First-principles data

* 4H-SiC in P63mc, #186, Mg–S defect pair (Mg(Si)–S(C)), 4H host, defect with charge +1 and trigonal C3v symmetry: PBEsol at r²SCAN's lattice mean distance from Mg to 3 C neighbours (for the defect's Mg, 96-site cell, one k-point) 2.039 Å